First-principles data

CaIrSb (Pnma) by r²SCAN -> width of the energy window where the principal components of Re ε differ in sign 0.00 eV, C* 10, perceptual lightness L* 70, a* 9, b* color value (+ yellow, − blue) 5, lowest plasma energy E_p over electric-field directions 3.04 eV
LiLuO2 (I41/amd) by GGA-PBE -> hole effective mass in the heaviest direction 12.06 m_e, DOS effective mass m_d* for holes 4.09 m_e, VB1–VB2 splitting at the VBM 0.00 eV, smallest energy separation to the next band among states near the valence band maximum 0.00 eV